Compound  System  Theory  Remark  Result
amorphous InGaZnO4  Zn atom (bonded to 4 O; 2.86 Å from the defect) at interstitial H (charge -1; as a hydroxyl; nearest metals Zn at 2.4 Å, Ga at 2.5 Å, Ga at 2.7 Å, Zn at 2.9 Å and Zn at 2.9 Å)  DFT-r2SCAN  such values missed their lab check; a learned potential made the glass; it may ionize in a larger cell; metals trap two of the electrons, and in HSE06 such forms are almost never as stable as charge +1  quadrupole coupling C_Q of ⁶⁷Zn -19.2 MHz; field-gradient asymmetry η 0.40
amorphous gallium zinc oxide with an atomic Ga:Zn ratio of 1:2  Zn atom (with a share of the trapped electrons; neighbours O at 1.97, 2.02 and 2.18 Å; nearest metal Zn at 2.45 Å; 1.6 Å from the defect) at an O vacancy holding one H (charge -1; as H on metal; the missing O was bonded to 1 Ga and 3 Zn; nearest metals Zn at 1.5 Å, Zn at 1.6 Å, Zn at 1.8 Å, Zn at 2.0 Å and Zn at 3.3 Å)  LAK on r²SCAN geometries  such values missed their lab check; a learned potential made the glass; metals trap two of the electrons, and in HSE06 such forms are almost never as stable as charge +1  quadrupole coupling C_Q of ⁶⁷Zn -21.5 MHz; field-gradient asymmetry η 0.75
amorphous In-Zn oxide (In:Zn = 1:3)  Zn atom (neighbours O at 1.97, 1.97 and 2.07 Å; H at 1.61 Å; nearest metal Zn at 2.63 Å; 1.61 Å from the defect) at interstitial H (charge -1; as H on metal; nearest metals Zn at 1.6 Å, Zn at 1.7 Å, In at 2.7 Å, Zn at 2.7 Å and In at 2.8 Å)  HSE06 on r²SCAN geometries  such values missed their lab check; a learned potential made the glass; usually not the lowest form at this charge  quadrupole coupling C_Q of ⁶⁷Zn 17.3 MHz; field-gradient asymmetry η 0.26
amorphous indium gallium zinc oxide with an atomic ratio of In:Ga:Zn = 1:1:4  Zn atom (bonded to 5 O; 2.35 Å from the defect) at interstitial H (charge +1; as a hydroxyl; nearest metals Zn at 2.3 Å, Zn at 2.4 Å, Zn at 2.4 Å, In at 2.5 Å and Zn at 2.6 Å)  HSE06 on r²SCAN geometries  such values missed their lab check; a learned potential made the glass; includes a lasting rearrangement of the glass; the sign means little, as η is near 1  quadrupole coupling C_Q of ⁶⁷Zn -12.6 MHz